Computed values

We ran HSE06-D3//r2SCAN+rVV10 on adsorbed SiH3 on amorphous SiO2 at an OH coverage of 4.1 groups per nm² (adsorbed without dissociation, 0.69/nm²) (remark: the same calculation in r2SCAN+rVV10 missed its lab check; one small patch, and a learned potential made the glass; the surface is metastable, as it has a lower form) and found that its adsorption energy, negative when adsorption is favourable is -0.43 eV.

When atomic H adsorbed on Si(111), with one CH3 on each top Si atom (adsorbate loading of 0.87 per nm²) is calculated with rev-vdW-DF2//r2SCAN+rVV10 (remark: not checked against measurements; the gap nearly closes, so it's sensitive to the cell and method; at best metastable, as a reacted form is lower in r2SCAN+rVV10; a bond of the surface opens), the adsorption energy, negative when adsorption is favourable is -0.58 eV and the E_ad referenced to 0.5 H2 is 1.84 eV.